DFT results

rhombohedral Li$_{4}$NiHg$_{2}$Sn (R3m), copper dopant on a nickel site (Cu$_{\mathrm{Ni}}$), 1 out of 4; WC; density of states within about 0.4 eV of the Fermi level 0.331 states/eV per atom
rhombohedral NaAg$_{3}$Sb$_{4}$Se$_{7}$S (R3m); PET-OMat-S (machine-learned potential); highest zone-centre vibration of the computed cell 175.6 cm⁻¹; energy of mixing from Ag4Sb4Se7S and Na4Sb4Se7S in the R3m structure 9.382 meV/atom
(100)-oriented tetragonal ZrO$_{2}$ surface (P4$_{2}$/nmc), 9.0 Å thin film; RPBE (remark: doubtful: it includes the strain energy of another functional's geometry); surface energy 1.3 J/m2; vs observed: ZrO2 (tetragonal, P42/nmc): mean surface energy 0.9 J/m² (powder, nanostructure, surface enthalpy, nanocrystalline, area from XRD crystallite size, oxide melt solution calorimetry)
(010)-oriented monoclinic TaNbP$_{4}$ surface (Cm), 9.7 Å thin film; DFT (PBE) (remark: doubtful: it includes the strain energy of another functional's geometry); surface energy 1.9 J/m2
Hf2ZrS2Se4 (Cm), As substituting for S, 1 in 6; r²SCAN+rVV10 (remark: doubtful); net spin moment of the cell 0.135 μB; largest spin moment on one atom 0.028 μB
orthorhombic Lu$_{2}$ScTaO$_{7}$ (Ama2); DFT (PBEsol); volume 12 Å³/atom
CrB-type CaSi; DFT-LDA (remark: doubtful); mean Fermi velocity 3.463 10⁵ m/s
Ti5C2N3 (C2/m); DFT (PBE); shortest distance between two atoms 2.126 Å
Al₂GaInO₆ (No. 8), neutral missing O atom (VO) (next to 2 Al, 1 Ga and 1 In), 30-atom cell; HSE06@PBE; calculated widest gap near the Fermi level 3.375 eV; calculated gap between filled and empty levels 3.375 eV
In3PAs2 (P3m1), (11-20) surface, 6.4 Å film; DFT (PBEsol); mean distance to the nearest neighbour 2.578 Å; distance between the film's outermost nuclei 4.837 Å; shortest distance between two atoms 2.513 Å
tetragonal Ba$_{2}$TiRuO$_{6}$ (P4/mmm), hydrogen dopant on an oxygen site (H$_{\mathrm{O}}$) (next to 1 Ru and 1 Ti), with 16.7% hydrogen; vdW-DF-cx; density of states within about 0.4 eV of the Fermi level 0.293 states/eV per atom; spin polarisation near the Fermi level -6.76 %; net spin moment of the cell 0.347 μB; largest spin moment on one atom 0.232 μB
Ge2BiGaTe5 (P3m1), Br substituting for Te (site 4 of 5), 5% Br; r²SCAN+rVV10; density of states within about 0.4 eV of the Fermi level 0.321 states/eV per atom
rhombohedral PbCdS$_{2}$ (R$\bar{3}$m); PET-MAD-S 1.6 (machine-learned potential); volume 23 Å³/atom
monoclinic Li$_{6}$Hf$_{2}$O$_{7}$ (C2/c); hybrid DFT (HSE06); calculated widest gap near the Fermi level 5.971 eV; calculated gap between filled and empty levels 5.971 eV
(110)-oriented cubic H$_{4}$NBr surface (P$\bar{4}$3m), 5.6 Å thin film; PBE+D3(BJ); ionization energy 5.7 eV
Ga2AlAsSb2 (P3m1), Te substituting for Sb (next to 3 Al and 1 Ga), 1 in 8; PBE+D3(BJ) (remark: doubtful: it includes the strain energy of another functional's geometry); substitution energy 0.0 eV